Calculated properties

CsRbThGeS4 (P2/m, no. 10) by DFT (PBEsol) → effective mass of electrons 0.69 m_0
YAgTeSe (Cmm2) by DFT (PBEsol) → effective mass of electrons 0.40 m_0